{"formula": "low-cristobalite SiO2(101) carrying 4.9 single (Q³) SiOH groups per 100 Å²", "case": "reaction O-SiH2(NEt2)* + H → O-SiH2(NEtCHMe)* + H2 (hydrogen abstraction by a radical; following O-H* + SiH2(NEt2)2 → O-SiH2(NEt2)* + HNEt2; the grafted Si is bonded to one O of the surface), slab area 1.63 nm² per cell", "xc": "rev-vdW-DF2//r2SCAN+rVV10", "remark": "not checked against measurements; no other adsorption site was searched", "adsorption energy prior to reaction (negative values indicate binding) [eV]": -0.08}